Relaxed structures from a DFT study of Pt on Ga's site in GaP (F-43m)

They can include metastable forms and reference structures, such as a clean host or a free molecule. Learned potentials proposed many of the starting structures, and made any amorphous part.

A periodic cell (Ga127P128Pt, net moment 3 μB), relaxed in HSE06:
256
Lattice="-10.9302 10.9302 10.9302 10.9302 -10.9302 10.9302 10.9302 10.9302 -10.9302" pbc="T T T"
Ga 10.929 8.203 -8.203
Ga 8.202 10.93 -8.203
P 6.831 6.832 -6.832
P 12.297 6.833 -6.832
P 9.564 9.565 -6.833
P 6.832 12.298 -6.832
Ga 5.465 5.465 -5.465
Ga 10.929 5.466 -5.466
Ga 8.198 8.199 -5.466
Ga 5.465 10.929 -5.466
P 6.831 4.099 -4.099
P 12.296 4.099 -4.099
P 4.099 6.831 -4.099
P 9.563 6.832 -4.099
P 6.831 9.564 -4.099
P 4.099 12.297 -4.099
Ga 5.464 2.733 -2.733
Ga 10.93 2.733 -2.733
Ga 16.397 2.732 -2.731
Ga 2.732 5.465 -2.732
Ga 8.197 5.465 -2.733
Ga 13.663 5.465 -2.732
Ga 5.465 8.198 -2.733
Ga 10.93 8.198 -2.733
Ga 2.732 10.93 -2.732
Ga 8.197 10.931 -2.733
Ga 5.464 13.663 -2.732
Ga 2.731 16.397 -2.731
P 1.352 1.353 -1.352
P 6.83 1.366 -1.366
P 12.296 1.367 -1.366
P 17.763 1.365 -1.365
P 4.097 4.098 -1.368
P 9.563 4.099 -1.366
P 15.029 4.098 -1.366
P 1.366 6.831 -1.366
P 6.831 6.831 -1.366
P 12.296 6.831 -1.366
P 4.098 9.564 -1.366
P 9.563 9.564 -1.366
P 1.366 12.297 -1.366
P 6.831 12.297 -1.366
P 4.098 15.03 -1.366
P 1.365 17.764 -1.365
Pt -0.001 0 0
Ga 5.463 0 0
Ga 10.93 0 0
Ga 16.396 0 0
Ga 2.727 2.727 0.001
Ga 8.197 2.732 0
Ga 13.663 2.732 0.001
Ga 0 5.464 0
Ga 5.464 5.464 0.001
Ga 10.93 5.465 0
Ga 2.732 8.197 0
Ga 8.197 8.198 0
Ga -0.001 10.93 0
Ga 5.465 10.93 0
Ga 2.732 13.663 0.001
Ga 0 16.397 0
P 1.352 -1.352 1.353
P 6.83 -1.366 1.366
P 12.296 -1.366 1.367
P 17.763 -1.365 1.366
P -1.353 1.353 1.353
P 4.096 1.365 1.366
P 9.563 1.366 1.367
P 15.029 1.366 1.367
P 1.365 4.097 1.366
P 6.83 4.098 1.366
P 12.296 4.099 1.367
P -1.367 6.831 1.366
P 4.098 6.831 1.367
P 9.563 6.831 1.366
P 1.366 9.564 1.367
P 6.831 9.564 1.367
P -1.367 12.297 1.367
P 4.098 12.297 1.367
P 1.366 15.029 1.366
P -1.366 17.764 1.365
Ga 5.464 -2.733 2.733
Ga 10.93 -2.733 2.733
Ga 16.396 -2.732 2.732
Ga 2.727 0.001 2.728
Ga 8.197 0 2.733
Ga 13.662 0 2.733
Ga 0 2.727 2.728
Ga 5.463 2.732 2.732
Ga 10.93 2.733 2.733
Ga 16.395 2.732 2.733
Ga -2.733 5.465 2.733
Ga 2.731 5.464 2.732
Ga 8.197 5.465 2.733
Ga 13.662 5.465 2.733
Ga -0.001 8.197 2.733
Ga 5.464 8.197 2.733
Ga 10.929 8.198 2.733
Ga -2.733 10.93 2.733
Ga 2.732 10.931 2.733
Ga 8.197 10.93 2.733
Ga 0 13.663 2.733
Ga 5.465 13.663 2.733
Ga -2.732 16.397 2.732
Ga 2.732 16.395 2.733
P 6.831 -4.099 4.099
P 12.296 -4.099 4.1
P 4.097 -1.368 4.098
P 9.563 -1.366 4.099
P 15.029 -1.366 4.099
P 1.365 1.365 4.097
P 6.83 1.366 4.099
P 12.296 1.366 4.099
P -1.368 4.098 4.098
P 4.098 4.098 4.099
P 9.563 4.099 4.1
P 15.029 4.099 4.099
P -4.1 6.831 4.099
P 1.366 6.831 4.099
P 6.831 6.831 4.099
P 12.296 6.832 4.099
P -1.367 9.564 4.099
P 4.099 9.564 4.1
P 9.563 9.564 4.099
P -4.1 12.297 4.099
P 1.366 12.297 4.099
P 6.831 12.297 4.099
P -1.367 15.03 4.098
P 4.098 15.029 4.099
Ga 5.465 -5.466 5.466
Ga 10.929 -5.466 5.466
Ga 2.732 -2.733 5.465
Ga 8.197 -2.733 5.466
Ga 13.662 -2.733 5.465
Ga 0 0 5.464
Ga 5.464 0.001 5.465
Ga 10.93 0 5.465
Ga -2.733 2.733 5.465
Ga 2.731 2.732 5.464
Ga 8.197 2.732 5.465
Ga 13.662 2.733 5.466
Ga -5.466 5.466 5.466
Ga 0 5.465 5.465
Ga 5.464 5.465 5.465
Ga 10.93 5.466 5.466
Ga -2.734 8.198 5.465
Ga 2.732 8.197 5.465
Ga 8.197 8.198 5.465
Ga -5.467 10.93 5.466
Ga -0.001 10.93 5.465
Ga 5.465 10.931 5.466
Ga -2.733 13.663 5.465
Ga 2.732 13.663 5.465
P 6.832 -6.832 6.832
P 12.297 -6.832 6.833
P 4.099 -4.099 6.832
P 9.563 -4.099 6.832
P 1.366 -1.366 6.831
P 6.83 -1.367 6.831
P 12.296 -1.366 6.832
P -1.367 1.366 6.831
P 4.098 1.366 6.831
P 9.563 1.366 6.832
P -4.1 4.099 6.832
P 1.366 4.098 6.831
P 6.831 4.099 6.831
P 12.296 4.099 6.832
P -6.833 6.832 6.832
P -1.367 6.831 6.831
P 4.098 6.831 6.831
P 9.562 6.832 6.833
P -4.1 9.564 6.832
P 1.366 9.564 6.832
P 6.832 9.563 6.833
P -6.833 12.298 6.833
P -1.367 12.297 6.831
P 4.099 12.297 6.832
Ga 10.929 -8.203 8.203
Ga 8.198 -5.467 8.199
Ga 5.465 -2.733 8.198
Ga 10.93 -2.733 8.198
Ga 2.732 0 8.198
Ga 8.197 0 8.198
Ga -0.001 2.732 8.198
Ga 5.464 2.732 8.198
Ga 10.929 2.733 8.198
Ga -2.734 5.465 8.198
Ga 2.732 5.465 8.198
Ga 8.197 5.465 8.198
Ga -5.467 8.198 8.199
Ga 0 8.198 8.198
Ga 5.465 8.198 8.198
Ga 10.93 8.203 8.203
Ga -8.204 10.93 8.203
Ga -2.734 10.931 8.198
Ga 2.732 10.93 8.198
Ga 8.202 10.93 8.203
P 9.565 -6.834 9.566
P 6.831 -4.099 9.564
P 4.099 -1.366 9.564
P 9.563 -1.367 9.564
P 1.366 1.366 9.564
P 6.831 1.366 9.564
P -1.367 4.099 9.564
P 4.099 4.099 9.564
P 9.563 4.099 9.564
P -4.1 6.832 9.564
P 1.366 6.831 9.564
P 6.832 6.832 9.563
P -6.834 9.565 9.565
P -1.367 9.564 9.564
P 4.099 9.564 9.564
P 9.577 9.577 9.578
Ga 8.202 -8.203 10.93
Ga 5.465 -5.466 10.93
Ga 2.732 -2.733 10.93
Ga 8.197 -2.733 10.931
Ga -0.001 0 10.93
Ga 5.465 0 10.931
Ga -2.733 2.733 10.93
Ga 2.732 2.733 10.931
Ga 8.197 2.733 10.93
Ga -5.467 5.466 10.93
Ga -0.001 5.465 10.931
Ga 5.465 5.466 10.931
Ga -8.204 8.203 10.93
Ga -2.734 8.198 10.931
Ga 2.732 8.198 10.93
Ga 8.202 8.203 10.931
P 6.832 -6.833 12.298
P 4.099 -4.099 12.297
P 1.366 -1.366 12.297
P 6.831 -1.366 12.297
P -1.367 1.367 12.297
P 4.098 1.366 12.297
P -4.1 4.099 12.297
P 1.366 4.099 12.297
P 6.831 4.099 12.297
P -6.833 6.833 12.298
P -1.367 6.831 12.297
P 4.098 6.832 12.297
Ga 5.464 -2.733 13.663
Ga 2.732 0 13.663
Ga 0 2.732 13.664
Ga 5.465 2.733 13.663
Ga -2.733 5.465 13.663
Ga 2.732 5.465 13.663
P 4.098 -1.366 15.03
P 1.366 1.366 15.03
P -1.367 4.098 15.03
P 4.098 4.099 15.029
Ga 2.731 -2.732 16.397
Ga 0 0 16.397
Ga -2.732 2.732 16.397
Ga 2.732 2.733 16.396
P 1.365 -1.365 17.764
P -1.366 1.365 17.764

A periodic cell (Ga127P128Pt, charge -1, net moment 2 μB), relaxed in r2SCAN:
256
Lattice="-10.9039 10.9039 10.9039 10.9039 -10.9039 10.9039 10.9039 10.9039 -10.9039" pbc="T T T"
P 9.543 9.543 -6.836
Ga 5.457 5.457 -5.456
Ga 8.187 8.187 -5.468
P 6.825 4.096 -4.094
P 12.267 4.093 -4.092
P 4.095 6.825 -4.094
P 9.546 6.821 -4.097
P 6.821 9.546 -4.097
P 4.093 12.268 -4.092
Ga 5.46 2.737 -2.73
Ga 10.906 2.73 -2.727
Ga 16.365 2.719 -2.716
Ga 2.737 5.461 -2.73
Ga 8.186 5.461 -2.731
Ga 13.633 5.453 -2.727
Ga 5.46 8.187 -2.731
Ga 10.908 8.182 -2.733
Ga 2.729 10.906 -2.727
Ga 8.182 10.908 -2.733
Ga 5.453 13.633 -2.727
Ga 2.719 16.365 -2.716
P 6.817 1.366 -1.364
P 12.268 1.366 -1.363
P 17.725 1.357 -1.358
P 4.137 4.137 -1.372
P 9.544 4.094 -1.364
P 14.995 4.09 -1.363
P 1.366 6.817 -1.364
P 6.837 6.837 -1.367
P 12.268 6.818 -1.364
P 4.094 9.544 -1.364
P 9.548 9.548 -1.367
P 1.366 12.268 -1.363
P 6.818 12.268 -1.364
P 4.09 14.995 -1.363
P 1.357 17.726 -1.358
P 1.423 1.423 -1.301
Ga 5.447 0.006 0.001
Ga 10.904 0.001 -0.002
Ga 8.178 2.729 -0.002
Ga 13.632 2.729 0.003
Ga 2.778 2.779 -0.018
Ga 0.005 5.447 0.001
Ga 5.48 5.481 -0.003
Ga 10.906 5.457 0.002
Ga 2.729 8.179 -0.002
Ga 8.191 8.191 0.002
Ga 0 10.905 -0.002
Ga 5.456 10.906 0.002
Ga 2.729 13.633 0.003
P -1.304 1.308 1.302
P 6.814 -1.363 1.362
P 12.267 -1.362 1.361
P 4.092 1.375 1.359
P 9.541 1.363 1.361
P 14.995 1.364 1.362
P 1.374 4.093 1.36
P 6.82 4.095 1.363
P 12.268 4.094 1.366
P -1.363 6.815 1.362
P 4.094 6.82 1.363
P 9.545 6.82 1.367
P 1.363 9.542 1.361
P 6.82 9.545 1.367
P -1.362 12.268 1.361
P 4.093 12.268 1.366
P 1.364 14.995 1.362
Ga 5.448 -2.726 2.726
Ga 10.905 -2.725 2.725
Ga 16.356 -2.722 2.722
Ga 2.699 -0.013 2.681
Ga 8.177 -0.002 2.724
Ga 13.632 0.003 2.724
Ga 19.111 0.015 2.68
Ga -0.013 2.7 2.681
Ga 5.453 2.724 2.722
Ga 10.904 2.726 2.725
Ga 16.361 2.727 2.726
Ga -2.726 5.448 2.726
Ga 2.724 5.453 2.722
Ga 8.18 5.453 2.727
Ga 13.629 5.459 2.734
Ga -0.002 8.177 2.724
Ga 5.453 8.181 2.727
Ga 10.904 8.182 2.737
Ga -2.725 10.905 2.725
Ga 2.726 10.904 2.725
Ga 8.182 10.905 2.737
Ga 0.003 13.632 2.724
Ga 5.458 13.629 2.734
Ga -2.722 16.356 2.722
Ga 2.727 16.361 2.726
Ga 0.014 19.111 2.68
P 6.815 -4.089 4.09
P 12.267 -4.086 4.089
P 4.082 -1.358 4.075
P 9.541 -1.363 4.089
P 14.992 -1.36 4.087
P 1.362 1.363 4.068
P 6.816 1.361 4.087
P 12.267 1.364 4.089
P 17.728 1.359 4.074
P -1.358 4.082 4.075
P 4.088 4.088 4.085
P 9.542 4.087 4.089
P 14.994 4.091 4.09
P -4.09 6.815 4.09
P 1.361 6.817 4.087
P 6.814 6.814 4.088
P 12.268 6.822 4.102
P -1.363 9.542 4.089
P 4.087 9.542 4.089
P 9.543 9.543 4.102
P -4.086 12.267 4.089
P 1.364 12.268 4.089
P 6.821 12.268 4.102
P -1.36 14.993 4.087
P 4.09 14.994 4.09
P 1.359 17.728 4.074
Ga 2.726 -2.725 5.438
Ga 13.632 -2.721 5.45
Ga 0 0.001 5.429
Ga 5.446 -0.005 5.442
Ga 16.363 0.006 5.442
Ga -2.725 2.727 5.439
Ga 2.718 2.719 5.436
Ga 8.177 2.722 5.45
Ga -0.005 5.446 5.442
Ga 5.448 5.448 5.448
Ga 2.722 8.177 5.45
Ga -2.721 13.632 5.45
Ga 0.006 16.364 5.442
Ga 5.456 -5.455 5.456
Ga 10.909 -5.451 5.456
Ga 8.178 -2.728 5.454
Ga 10.904 0.001 5.452
Ga 13.63 2.729 5.454
Ga -5.456 5.457 5.456
Ga 10.899 5.452 5.456
Ga -2.728 8.179 5.454
Ga 8.174 8.174 5.459
Ga -5.451 10.91 5.456
Ga 0 10.905 5.452
Ga 5.452 10.9 5.456
Ga 2.729 13.631 5.454
P 6.818 -6.817 6.822
P 12.273 -6.807 6.816
P 4.088 -4.087 6.811
P 9.541 -4.09 6.818
P 1.362 -1.361 6.804
P 6.813 -1.363 6.812
P 12.267 -1.361 6.816
P -1.362 1.363 6.804
P 4.084 1.359 6.807
P 9.541 1.363 6.816
P -4.087 4.089 6.811
P 1.359 4.084 6.807
P 6.809 4.08 6.81
P 12.268 4.091 6.818
P -6.817 6.819 6.822
P -1.363 6.813 6.813
P 4.08 6.809 6.81
P 9.535 6.807 6.815
P -4.09 9.541 6.818
P 1.362 9.542 6.816
P 6.807 9.535 6.815
P -6.807 12.274 6.816
P -1.362 12.268 6.816
P 4.091 12.268 6.818
Ga 10.944 -8.188 8.215
Ga 8.186 -5.459 8.187
Ga 5.452 -2.728 8.177
Ga 10.905 -2.727 8.179
Ga 2.723 -0.003 8.171
Ga 8.176 -0.001 8.177
Ga -0.004 2.723 8.171
Ga 5.444 2.719 8.173
Ga 10.904 2.728 8.179
Ga 2.718 5.445 8.173
Ga 8.168 5.444 8.173
Ga -2.728 5.452 8.177
Ga -5.46 8.186 8.188
Ga -0.001 8.176 8.177
Ga 5.444 8.168 8.173
Ga 10.864 8.188 8.214
Ga -8.189 10.944 8.215
Ga -2.727 10.905 8.18
Ga 2.728 10.904 8.179
Ga 8.188 10.864 8.214
P 9.548 -6.82 9.546
P 6.815 -4.09 9.541
P 4.087 -1.363 9.539
P 9.539 -1.363 9.541
P 1.357 1.357 9.537
P 6.811 1.361 9.54
P -1.363 4.087 9.539
P 4.068 4.068 9.537
P 9.539 4.088 9.54
P -4.09 6.815 9.541
P 1.361 6.812 9.54
P 6.767 6.768 9.531
P -6.82 9.548 9.546
P -1.363 9.539 9.541
P 4.088 9.539 9.54
P 9.48 9.48 9.599
Pt 10.902 10.903 10.754
Ga 8.207 -8.206 10.918
Ga 5.457 -5.456 10.907
Ga 2.726 -2.725 10.906
Ga 8.176 -2.727 10.907
Ga 0 0.001 10.907
Ga 5.448 -0.001 10.906
Ga -2.725 2.726 10.906
Ga 2.713 2.714 10.906
Ga 8.176 2.727 10.902
Ga -0.001 5.449 10.906
Ga 5.424 5.424 10.901
Ga -5.456 5.457 10.907
Ga 10.9 5.458 10.905
Ga 8.126 8.126 10.885
Ga -8.206 8.208 10.918
Ga -2.728 8.176 10.907
Ga 2.726 8.176 10.902
Ga 5.458 10.9 10.905
P -9.597 9.6 12.205
P 6.823 -6.822 12.264
P 4.09 -4.089 12.269
P 1.363 -1.362 12.272
P 6.811 -1.363 12.27
P -1.362 1.363 12.272
P 4.085 1.36 12.271
P -4.089 4.09 12.269
P 1.36 4.085 12.271
P 6.81 4.085 12.267
P -6.822 6.823 12.264
P -1.363 6.812 12.27
P 4.085 6.811 12.267
P 9.531 6.813 12.263
P 6.813 9.531 12.263
Ga 5.446 -2.724 13.638
Ga 2.723 0.001 13.641
Ga 0 2.723 13.641
Ga 5.452 2.725 13.631
Ga -2.724 5.447 13.638
Ga 2.724 5.452 13.631
P 4.083 -1.363 15.006
P 1.361 1.362 15.006
P -1.363 4.083 15.006
P 4.091 4.091 14.993
P 6.817 6.817 14.988
Ga 2.711 -2.71 16.386
Ga 0 0.001 16.384
Ga -2.71 2.711 16.386
Ga 2.731 2.731 16.363
P 1.353 -1.352 17.762
P -1.352 1.353 17.762

A periodic cell (Ga127P128Pt, charge -1, net moment 2 μB), relaxed in HSE06:
256
Lattice="-10.9302 10.9302 10.9302 10.9302 -10.9302 10.9302 10.9302 10.9302 -10.9302" pbc="T T T"
P 9.564 9.565 -6.851
Ga 5.468 5.469 -5.468
Ga 8.205 8.205 -5.48
P 6.84 4.105 -4.103
P 12.296 4.103 -4.102
P 4.104 6.841 -4.103
P 9.567 6.837 -4.107
P 6.836 9.568 -4.107
P 4.102 12.297 -4.102
Ga 5.472 2.742 -2.737
Ga 10.931 2.736 -2.734
Ga 16.403 2.725 -2.723
Ga 2.741 5.473 -2.737
Ga 8.205 5.473 -2.737
Ga 13.665 5.466 -2.734
Ga 5.472 8.205 -2.737
Ga 10.934 8.201 -2.739
Ga 2.735 10.932 -2.734
Ga 8.201 10.934 -2.739
Ga 5.465 13.665 -2.734
Ga 2.724 16.404 -2.723
P 6.832 1.369 -1.367
P 12.296 1.369 -1.366
P 17.767 1.36 -1.361
P 4.145 4.146 -1.375
P 9.566 4.103 -1.367
P 15.03 4.099 -1.366
P 1.368 6.833 -1.367
P 12.297 6.834 -1.368
P 6.852 6.853 -1.37
P 4.102 9.567 -1.367
P 9.57 9.57 -1.37
P 1.368 12.297 -1.366
P 6.833 12.297 -1.368
P 4.098 15.03 -1.366
P 1.43 1.43 -1.303
Ga 5.459 0.005 0.001
Ga 10.93 0 -0.002
Ga 8.197 2.735 -0.002
Ga 13.664 2.735 0.003
Ga 2.786 2.787 -0.013
Ga 0.004 5.46 0.001
Ga 5.492 5.493 -0.002
Ga 10.931 5.469 0.002
Ga 2.735 8.198 -0.002
Ga 8.21 8.21 0.002
Ga 5.469 10.932 0.002
Ga 2.734 13.665 0.003
P 6.83 -1.367 1.365
P 12.296 -1.366 1.365
P 4.103 1.378 1.364
P 9.564 1.366 1.365
P 15.029 1.367 1.365
P 1.377 4.104 1.364
P 6.836 4.104 1.367
P 12.297 4.103 1.37
P -1.367 6.831 1.365
P 4.103 6.837 1.367
P 9.567 6.836 1.371
P 1.365 9.564 1.365
P 6.836 9.568 1.371
P -1.367 12.296 1.365
P 4.102 12.297 1.37
P 1.366 15.03 1.365
Ga 5.459 -2.733 2.732
Ga 10.93 -2.732 2.732
Ga 16.393 -2.73 2.73
Ga 2.703 -0.012 2.686
Ga 8.196 -0.002 2.731
Ga 13.663 0.002 2.731
Ga 19.157 0.012 2.685
Ga -0.012 2.703 2.686
Ga 5.466 2.73 2.73
Ga 10.929 2.732 2.732
Ga 16.4 2.733 2.732
Ga -2.734 5.46 2.732
Ga 2.729 5.467 2.73
Ga 8.199 5.466 2.734
Ga 13.661 5.471 2.741
Ga -0.003 8.197 2.731
Ga 5.465 8.2 2.734
Ga 10.93 8.201 2.744
Ga -2.733 10.93 2.732
Ga 2.732 10.93 2.732
Ga 8.2 10.931 2.744
Ga 0.002 13.664 2.731
Ga 5.471 13.662 2.741
Ga -2.731 16.394 2.73
Ga 2.732 16.401 2.732
Ga 0.011 19.158 2.685
P 6.83 -4.1 4.099
P 12.295 -4.097 4.099
P 4.088 -1.361 4.082
P 9.563 -1.367 4.099
P 15.027 -1.364 4.098
P 1.365 1.366 4.079
P 6.832 1.364 4.098
P 12.296 1.367 4.099
P 17.771 1.361 4.082
P -1.361 4.089 4.083
P 4.098 4.098 4.095
P 9.564 4.096 4.099
P 15.03 4.1 4.099
P -4.1 6.83 4.099
P 1.363 6.833 4.098
P 6.83 6.83 4.099
P 12.297 6.838 4.112
P -1.368 9.564 4.099
P 4.096 9.565 4.099
P 9.565 9.566 4.113
P -4.097 12.296 4.099
P 1.366 12.297 4.099
P 6.837 12.297 4.112
P -1.365 15.027 4.098
P 4.099 15.03 4.099
P 1.36 17.772 4.082
Ga -0.001 0 5.443
Ga 5.468 -5.469 5.469
Ga 10.934 -5.465 5.47
Ga 2.731 -2.732 5.451
Ga 8.197 -2.735 5.467
Ga 13.663 -2.728 5.464
Ga 5.457 -0.005 5.455
Ga 10.93 0 5.465
Ga 16.403 0.005 5.454
Ga -2.733 2.732 5.451
Ga 2.724 2.725 5.45
Ga 8.196 2.728 5.464
Ga 13.663 2.735 5.467
Ga -5.47 5.469 5.469
Ga -0.006 5.457 5.455
Ga 5.461 5.461 5.462
Ga 10.925 5.465 5.469
Ga -2.736 8.197 5.467
Ga 2.728 8.197 5.464
Ga 8.193 8.194 5.473
Ga -5.466 10.935 5.47
Ga -0.001 10.93 5.465
Ga 5.464 10.926 5.469
Ga -2.729 13.664 5.464
Ga 2.734 13.663 5.467
Ga 0.004 16.403 5.454
P 6.834 -6.834 6.839
P 12.301 -6.824 6.833
P 4.097 -4.097 6.827
P 9.563 -4.1 6.834
P 1.365 -1.365 6.821
P 6.827 -1.366 6.828
P 12.296 -1.365 6.833
P -1.366 1.365 6.821
P 4.093 1.362 6.824
P 9.564 1.365 6.833
P -4.098 4.097 6.827
P 1.362 4.094 6.824
P 6.825 4.09 6.827
P 12.297 4.1 6.834
P -6.835 6.834 6.839
P -1.367 6.828 6.828
P 4.089 6.826 6.827
P 9.558 6.824 6.833
P -4.101 9.563 6.834
P 1.365 9.564 6.833
P 6.823 9.558 6.833
P -6.825 12.302 6.833
P -1.366 12.296 6.833
P 4.099 12.297 6.834
Ga 10.971 -8.209 8.236
Ga 8.205 -5.473 8.207
Ga 5.464 -2.735 8.197
Ga 10.93 -2.734 8.199
Ga 2.728 -0.004 8.191
Ga 8.194 -0.002 8.196
Ga -0.005 2.729 8.191
Ga 5.457 2.725 8.193
Ga 10.929 2.734 8.199
Ga -2.736 5.464 8.197
Ga 2.724 5.458 8.193
Ga 8.188 5.457 8.194
Ga -5.474 8.205 8.207
Ga -0.002 8.194 8.196
Ga 5.457 8.188 8.194
Ga 10.888 8.209 8.236
Ga -2.734 10.931 8.199
Ga 2.733 10.93 8.199
Ga 8.208 10.889 8.236
Ga -8.21 10.971 8.236
P 9.57 -6.837 9.569
P 6.831 -4.1 9.564
P 4.096 -1.367 9.563
P 9.561 -1.367 9.564
P 1.359 1.36 9.561
P 6.827 1.364 9.564
P -1.368 4.097 9.563
P 4.077 4.078 9.56
P 9.561 4.097 9.563
P -4.101 6.831 9.564
P 1.363 6.827 9.564
P 6.783 6.784 9.555
P 12.289 6.837 9.569
P 9.498 9.499 9.625
P -6.837 9.57 9.569
P -1.367 9.561 9.564
P 4.097 9.561 9.563
Pt 10.929 10.929 10.774
Ga 8.228 -8.229 10.943
Ga 5.47 -5.471 10.934
Ga 2.732 -2.732 10.933
Ga 8.195 -2.735 10.933
Ga -0.001 0 10.934
Ga 5.46 -0.002 10.932
Ga 10.93 0 10.928
Ga -2.733 2.733 10.933
Ga 2.719 2.72 10.933
Ga 8.194 2.732 10.929
Ga 5.436 5.437 10.929
Ga -5.471 5.471 10.934
Ga -0.002 5.461 10.932
Ga 10.925 5.471 10.931
Ga 8.142 8.143 10.917
Ga -8.229 8.229 10.943
Ga -2.735 8.195 10.933
Ga 2.732 8.195 10.929
Ga 5.47 10.925 10.931
P 9.625 -9.625 12.232
P -9.625 9.625 12.232
P 6.84 -6.84 12.292
P 4.099 -4.1 12.299
P 1.366 -1.366 12.302
P 6.827 -1.367 12.3
P -1.367 1.366 12.302
P 4.093 1.362 12.301
P -4.101 4.1 12.299
P 1.362 4.094 12.301
P 6.826 4.094 12.297
P -6.841 6.841 12.292
P -1.368 6.827 12.3
P 4.093 6.826 12.297
P 9.552 6.827 12.294
P 6.826 9.553 12.294
Ga 5.458 -2.731 13.671
Ga 2.729 0 13.675
Ga -0.001 2.729 13.675
Ga 5.464 2.73 13.665
Ga -2.732 5.459 13.671
Ga 2.73 5.464 13.665
P 4.092 -1.367 15.043
P 1.364 1.364 15.043
P -1.368 4.093 15.043
P 4.099 4.1 15.029
P 6.832 6.832 15.025
Ga 2.716 -2.717 16.427
Ga -0.001 0 16.425
Ga -2.717 2.717 16.427
Ga 2.736 2.737 16.403
P 1.355 -1.356 17.806
P -1.356 1.355 17.806
